With r2SCAN, we obtain for silicon-site gold in 3C-carborundum (F-43m) (neutral defect with 3 unpaired electrons) a gold–carbon distance for the 4 closest carbon neighbors of 2.13 Å and an Au–C bond-stretching stiffness for each of the 4 C atoms closest to Au of 6.2 eV/Å².